rVV10 predicts that C14H18Ag2Cl4N2 (C2/m) (+3% biaxial strain in the (001) plane) (remark: doubtful) has a hole mass (harmonic mean over directions) of 2.937 m_e.
PBEsol gives Ga2Si2O7 (No. 12) (-3.6% uniaxial strain along [001], other dimensions held) a hole mass (harmonic mean over directions) of 1.478 m_e, an energy relative to the unstrained cell of 15.14 meV/atom and a uniaxial stress, positive in tension of -12.37 GPa.
LDA gives CaInAlSe4 (No. 82) (-1% biaxial strain in the (100) plane) a hole mass (harmonic mean over directions) of 1.124 m_e.
LDA predicts that NaO2Cl (No. 63) has a hole mass (harmonic mean over directions) of 1.433 m_e.
HSE06 gives dicalcium aluminate (Ca2Al2O5) (No. 46) (at 2 GPa) (remark: doubtful) a hole mass (harmonic mean over directions) of 1.228 m_e.
r2SCAN+D4 predicts that C12H10CuN12 (No. 2) (-0.75% biaxial strain in the (001) plane) (remark: doubtful) has a hole mass (harmonic mean over directions) of 3.667 m_e.
GLLB-SC gives scandium chloride (ScCl3) (No. 14) (at 8 GPa) a hole mass (harmonic mean over directions) of 0.981 m_e.
r2SCAN predicts that AcInOS2 (No. 129) has a hole mass (harmonic mean over directions) of 0.711 m_e.
BEEF-vdW gives Bi2SbGaS6 (R3m) (at 3 GPa) a hole mass (harmonic mean over directions) of 0.448 m_e.
r2SCAN+rVV10 predicts that α-tin selenide (-1.5% uniaxial strain along [001]) has a hole mass (harmonic mean over directions) of 0.297 m_e, an energy relative to the unstrained cell of 0.440 meV/atom and a uniaxial stress, positive in tension of -0.307 GPa. Experimentally, unstrained SnSe (orthorhombic, distorted NaCl, Pnma) has a hole mass of 0.15 m_e.
PBEsol predicts that TlAuCdS2 (No. 13) has a hole mass (harmonic mean over directions) of 0.903 m_e, a shear modulus (Hill average) of 7.11 GPa, a Young's modulus (Hill average) of 19.73 GPa, a Poisson's ratio (Hill average) of 0.388 and a longitudinal speed of sound in a polycrystal of 2.234 km/s.
r2SCAN+D3(BJ) predicts that C4H10N4Se2 (No. 2) (at 4 GPa) (remark: doubtful: the cell isn't fully relaxed) has a hole mass (harmonic mean over directions) of 1.458 m_e.
PBEsol gives wurtzite magnesium selenide (No. 186) (-0.75% uniaxial strain along [11-20]) a hole mass (harmonic mean over directions) of 0.562 m_e, an energy relative to the unstrained cell of 0.196 meV/atom and a uniaxial stress, positive in tension of -0.309 GPa.
r2SCAN gives SrPb2Hf3O9 (No. 65) (remark: doubtful) a hole mass (harmonic mean over directions) of 1.590 m_e.
PBEsol predicts that Zr4Pt4SnGeSi2 (No. 6) (+1.2% uniaxial strain along [001]) has a hole mass (harmonic mean over directions) of 0.469 m_e, an energy relative to the unstrained cell of 1.581 meV/atom and a uniaxial stress, positive in tension of 2.168 GPa.
r2SCAN gives SrCu2O2 (No. 141) a hole mass (harmonic mean over directions) of 0.783 m_e.